Calculations on As3PTe6 in Pm with r²SCAN+D3(BJ) yield an a of 7.000 angstrom, a lattice constant b of 4.002 angstrom, a c-axis lattice parameter of 10.24 angstrom, a mass density of 6.045 g/cm3, an average nearest-neighbour interatomic distance of 2.688 angstrom and a conventional unit cell angle β of 102.0 °. Calculations on InLaS2 in R3m with HSE06 hybrid DFT yield an a of 4.248 angstrom, a c-axis lattice parameter of 22.62 angstrom, a mass density of 4.477 g/cm3 and an average nearest-neighbour interatomic distance of 2.939 angstrom. With r2SCAN meta-GGA, we obtain for Sn2PbMgTe4 in P2/m ((001)-plane biaxial strain: +1.5%) an a of 7.834 angstrom, a lattice constant b of 4.546 angstrom, a c-axis lattice parameter of 7.684 angstrom, a mass density of 6.318 g/cm3, an average nearest-neighbour interatomic distance of 3.130 angstrom and a smallest first-neighbour distance of lead of 3.208 angstrom. Calculations on CuRhTi in C2/c with r2SCAN meta-GGA yield an a of 4.723 angstrom, a lattice constant b of 7.877 angstrom, a c-axis lattice parameter of 4.785 angstrom, a mass density of 8.576 g/cm3, an average nearest-neighbour interatomic distance of 2.517 angstrom and a conventional unit cell angle β of 111.2 °. With r2SCAN meta-GGA, we obtain for Al3GaP2Sb2 in P-4m2 (uniaxially strained by +1% along [001]) an a of 4.107 angstrom, a c-axis lattice parameter of 11.67 angstrom, a mass density of 3.847 g/cm3, an average nearest-neighbour interatomic distance of 2.495 angstrom, a smallest first-neighbour distance of phosphorus of 2.427 angstrom and a distance from phosphorus to the furthest atom in its first coordination sphere of 2.433 angstrom. Calculations on Ta2WO8 in Cm with DFT (PBEsol) yield an a of 20.63 angstrom, a lattice constant b of 3.796 angstrom, a c-axis lattice parameter of 3.875 angstrom, a mass density of 7.373 g/cm3, an average nearest-neighbour interatomic distance of 1.886 angstrom and a conventional unit cell angle β of 90.14 °. Calculations on Al5InN4As2 in R3 ((0001)-plane biaxial strain: +1.6%) with r2SCAN meta-GGA yield an a of 6.113 angstrom, a c-axis lattice parameter of 17.96 angstrom, a mass density of 3.906 g/cm3, an average nearest-neighbour interatomic distance of 1.999 angstrom, a smallest first-neighbour distance of nitrogen of 1.843 angstrom and a distance from nitrogen to the furthest atom in its first coordination sphere of 1.953 angstrom. With r2SCAN meta-GGA, we obtain for CaIrMnSi2 in I-4m2 an a of 3.988 angstrom, a c-axis lattice parameter of 10.38 angstrom, a mass density of 6.905 g/cm3 and an average nearest-neighbour interatomic distance of 2.544 angstrom. Calculations on ScFBrI in R3m with r²SCAN+D3(BJ) yield an a of 3.819 angstrom, a c-axis lattice parameter of 22.04 angstrom, a mass density of 4.846 g/cm3, an average nearest-neighbour interatomic distance of 2.584 angstrom and an average nearest-neighbor distance around F (CN = 3) of 2.205 angstrom. With HSE06 hybrid DFT, we obtain for CaSr2BaSe4 in P2/m (uniaxially strained by -2% along [100]) an a of 7.552 angstrom, a lattice constant b of 4.471 angstrom, a c-axis lattice parameter of 7.757 angstrom, a mass density of 4.492 g/cm3, an average nearest-neighbour interatomic distance of 3.094 angstrom and a smallest first-neighbour distance of strontium of 3.065 angstrom. With r2SCAN meta-GGA, we obtain for SnGeC3Si in Cm an a of 10.99 angstrom, a lattice constant b of 3.282 angstrom, a c-axis lattice parameter of 4.868 angstrom, a mass density of 5.425 g/cm3, an average nearest-neighbour interatomic distance of 1.819 angstrom and an average nearest-neighbor distance around Ge (CN = 4) of 2.126 angstrom. With r2SCAN meta-GGA, we obtain for Sr4SSe3 in P4/mmm an a of 4.398 angstrom, a c-axis lattice parameter of 12.43 angstrom, a mass density of 4.277 g/cm3 and an average nearest-neighbour interatomic distance of 3.077 angstrom. Calculations on ThLi2Rb2O4 in C2/m with r2SCAN meta-GGA yield an a of 12.98 angstrom, a lattice constant b of 3.669 angstrom, a c-axis lattice parameter of 8.706 angstrom, a mass density of 5.167 g/cm3, an average nearest-neighbour interatomic distance of 2.205 angstrom and a conventional unit cell angle β of 131.8 °. Calculations on Mo3S4SeTe in Cm (under 2 GPa) with r²SCAN+D3(BJ) yield an a of 12.68 angstrom, a lattice constant b of 3.235 angstrom, a c-axis lattice parameter of 9.800 angstrom, a mass density of 6.088 g/cm3, an average nearest-neighbour interatomic distance of 2.437 angstrom and a smallest first-neighbour distance of molybdenum of 2.381 angstrom. With DFT (PBEsol), we obtain for AgMnInS3 in P1 (+1% biaxial strain in the (001) plane) an a of 4.003 angstrom, a lattice constant b of 5.716 angstrom, a c-axis lattice parameter of 6.864 angstrom, a mass density of 4.575 g/cm3, an average nearest-neighbour interatomic distance of 2.390 angstrom and a smallest first-neighbour distance of sulfur of 2.327 angstrom. Calculations on MgSiO3 post-perovskite with HSE06 hybrid DFT yield an a of 2.679 angstrom, a lattice constant b of 9.085 angstrom, a c-axis lattice parameter of 6.646 angstrom, a mass density of 4.122 g/cm3 and an average nearest-neighbour interatomic distance of 1.839 angstrom. In the lab, MgSiO3 (enstatite, Pbca) shows a density of 3.18 g/cm³.